CoSi₄ [I4/mmm], Sb as a dilute alloying solute / DFT (r2SCAN) / antimony heat of solution: 1.40 eV / enthalpy of solution of Sb at saturation: 1.40 eV / relaxation volume of the Sb solute: 11.2 Å3 / solution enthalpy difference (at saturation minus from the element): 0.00 eV
iron monosilicide (FeSi) [Pnma], Sb as a dilute alloying solute / DFT (r2SCAN) / antimony heat of solution: 1.23 eV / enthalpy of solution of Sb at saturation: 1.23 eV / relaxation volume of the Sb solute: 10.0 Å3 / solution enthalpy difference (at saturation minus from the element): 0.00 eV